α-In2Se3-type monolayer AlInSe3 (Se-Al-Se-In-Se, bottom to top), coherent reversal at constant lattice from tetrahedral-bottom, octahedral-top, s = all-atom path length, polar form with tetrahedral site at bottom
functional: r2SCAN+rVV10
remark: not checked against measurements
vacuum-to-vacuum electrostatic potential step (top minus bottom, s = 2.45 Å): -0.17 V
vacuum-to-vacuum electrostatic potential step (top minus bottom, s = 2.84 Å): 0.57 V
vacuum-to-vacuum electrostatic potential step (top minus bottom, s = 3.25 Å): 1.04 V
vacuum-to-vacuum electrostatic potential step (top minus bottom, s = 3.64 Å): 1.30 V
vacuum-to-vacuum electrostatic potential step (top minus bottom, s = 4 Å): 1.44 V
vacuum-to-vacuum electrostatic potential step (top minus bottom, s = 4.36 Å): 1.52 V